At the MS-PBEl level, AlGa₃Se₂S₂Te₂ [P1] (remark: doubtful: it includes the strain energy of another functional's geometry) shows an energy of mixing from Ga2SeSTe and Al2SeSTe in the Cc structure of -4.579 meV/atom.